{"compound": "CoFe3B4", "space_group": "C2221", "method": "DFT-PBEsol", "density of states within about 0.4 eV of the Fermi energy [states/eV per atom]": 0.720, "spin polarization near EF [%]": -56.43, "highest spin magnetic moment among all atomic sites [μB]": 1.430, "ΔE vs. Imm2 order [meV/atom]": 10.40}
{"compound": "Al12MoWTi2", "space_group": "I4/mmm", "system": "at 3 GPa", "method": "LAK", "density of states within about 0.4 eV of the Fermi energy [states/eV per atom]": 0.230}
{"compound": "Cu2MgO4", "space_group": "Fd-3m", "method": "DFT-PBE", "density of states within about 0.4 eV of the Fermi energy [states/eV per atom]": 0.390, "spin polarization near EF [%]": 2.86, "highest spin magnetic moment among all atomic sites [μB]": 0.877}
{"compound": "Nb2TaP3", "space_group": "C2/m", "method": "r2SCAN+rVV10", "density of states within about 0.4 eV of the Fermi energy [states/eV per atom]": 0.568}
{"compound": "HfZr2TaS8", "space_group": "P2/m", "system": "on the lattice of HfZr2TaSe8", "method": "PBE+D3(BJ)", "density of states within about 0.4 eV of the Fermi energy [states/eV per atom]": 0.276}
{"compound": "NbTaC2", "space_group": "P-3m1", "method": "DFT (r2SCAN)", "density of states within about 0.4 eV of the Fermi energy [states/eV per atom]": 0.326}
{"compound": "Mo2WTaSe8", "space_group": "P-6m2", "system": "-2.4% biaxial strain in the (0001) plane, other dimensions held", "method": "PBE+D3(BJ)", "density of states within about 0.4 eV of the Fermi energy [states/eV per atom]": 0.225, "strain energy Es [meV/atom]": 17.41, "average in-plane stress (tensile positive) [GPa]": -5.896}
{"compound": "AlB2Sb3", "space_group": "P-6m2", "method": "DFT (LDA)", "density of states within about 0.4 eV of the Fermi energy [states/eV per atom]": 0.327}